Simulation summary

Q: What does r2SCAN+rVV10 give for the reaction Ge-O-H* + SiH3(NiPr2) → Ge-O-SiH3* + HNiPr2 (next cycle's ligand exchange; following O-H* + GeCl4 → O-GeCl3* + HCl and then O-GeCl3* + H2O → O-GeCl2(OH)* + HCl and then O-GeCl2(OH)* + H2O → O-GeCl(OH)2* + HCl and then O-GeCl(OH)2* + H2O → O-Ge(OH)3* + HCl; the grafted Ge is bonded to one O of the surface) on α-cristobalite SiO2(101) with 4.9 single silanols per nm² (1.63 nm² cell) (remark: this method missed its lab check on barriers; a higher saddle may lie on the way; the saddle covers only a later part of the step)?
A: The activation energy measured from the first image of the path is 0.24 eV, the TS energy relative to isolated reactants is -0.70 eV and the overall ΔE‡ including the desorption step (greatest rise from any state to any that follows it) is 0.67 eV.

Q: What does HSE06-D3(BJ)//r2SCAN+rVV10 with a ωB97M-V cluster correction give for the etch step (*Ge)2(*GeH)Ge(SH) + HBr(g) → (*Ge)2(*GeH)GeBr + H2S(g) (HBr replacing SH) on Ge(100)-2×1 with each dimer capped by one SH and one H and all SH aligned along one side of the row (at the Ge that starts bonded to S at 2.27, Ge at 2.45, Ge at 2.46 and Ge at 2.51 Å, whose 2.27 Å bond breaks, 1.28 nm² cell) (remark: r2SCAN+rVV10 missed its lab check on barriers)?
A: The activation barrier relative to the adsorbed reactants is 0.69 eV, the TS energy relative to isolated reactants is 0.38 eV and the reverse activation barrier with respect to the adsorbed final state is 1.01 eV.

Task: estimate the r2SCAN+rVV10 result for the etch step (*Si)3Si(OCH3) + HF(g) → (*Si)2SiF(OCH3) + *SiH (HF breaking the Si-Si back bond) on H-terminated Si(111) (one H per surface Si atom) (1.15 nm² cell) (remark: this method missed its lab check on barriers).
Answer: activation barrier relative to the adsorbed reactants 1.90 eV, TS energy relative to isolated reactants 1.44 eV and activation energy of the reverse reaction 2.02 eV

Q: What does RPBE//r2SCAN+rVV10 give for the etch step (*N)SiF3 + HCl(g) + NH3(g) → *NH + NH3(g) + SiClF3(g) (HCl breaking the last Si-N back bond, with NH3 as the proton's relay; once the site has reacted with 2 HF) on β-Si₃N₄(0001) with NH₂ and NH coverages of 6.0 and 6.0 nm⁻² (1.50 nm² cell) (remark: r2SCAN+rVV10 missed its lab check on barriers; a higher saddle may lie on the way; a proton is already shared or passed in the adsorbed state)?
A: The activation barrier relative to the adsorbed reactants is 1.36 eV and the effective activation energy E_a,eff (largest rise from any state to any subsequent state, desorption included) is 1.36 eV.